optB88-vdW gives HfSn3S7Se [Pm] (uniaxial [100] strain of -1%) a strain energy per atom of 0.794 meV/atom and a uniaxial stress (tension positive) of -0.977 GPa. PBEsol+D3 predicts that MgZnO2 [R-3m] (uniaxial [11-20] strain of +3%) has a strain energy per atom of 6.644 meV/atom and a uniaxial stress (tension positive) of 7.426 GPa.